Simulation summary

Compound	Case	Theory	Remark	E − E_wz [meV per formula unit]
La-doped zinc-blende Al0.67Sc0.33N (16.7% of cations replaced)	zero external stress, random alloy modelled by one Al24Sc16La8N48 SQS	DFT (PBEsol)	not checked against measurements	115.4